Formula; Space group; System; Functional; Remark; Surface energy [J/m2]
MgCa4(110) surface; P-421c; 9.9 Å thick film; GGA-PBEsol; -; 0.5
Cu2PdPt(110) surface; Fm-3m; 10.5 Å thick film; EAM (force field); -; 1.9
CaSc4Ni5; P4/mmm; (110) surface, 9.0 Å film; DFT-LDA; doubtful: it includes the strain energy of another functional's geometry; 1.4
Cr5V4(110) surface; I4/mmm; 18.3 Å thick film; HSE; doubtful: it includes the strain energy of another functional's geometry; 3.2